Simulation summary

yttrium rhodium indium silicide Y2Rh5InSi2 (P4/mbm) | r2SCAN meta-GGA | states at the Fermi level 0.28 per eV per atom